Task: estimate the HSE result for Rb3CoH6 (Fm-3m) (under biaxial strain of -1.2% in the (111) plane).
Answer: volume per atom 15.4 A^3/atom